compound; symmetry; method; remark; potential of zero charge (r2SCAN) [V]; C_dl (r2SCAN) [μF/cm²]
NiGeSb; P21/c; r²SCAN; on (100); 0.06; 14.8